Calculated properties

Compound & System & Theory & Remark & ⁷¹Ga C_Q [MHz] & Quadrupolar asymmetry parameter η$_{Q}$ \\
\hline
melt-quenched amorphous InGaZnO$_{4}$ (quench rate 270 K/ps) & Ga atom (bonded to 4 O; 3.73 Å from the defect) at interstitial H (charge -1; as a hydroxyl; nearest metals Ga at 2.4 Å, In at 2.5 Å, Zn at 2.5 Å, In at 2.8 Å and In at 2.8 Å) & DFT (r2SCAN) & such values missed their lab check; a learned potential made the glass; metals trap two of the electrons, and in HSE06 such forms are almost never as stable as charge +1; includes a lasting rearrangement of the glass & -17.3 & 0.18 \\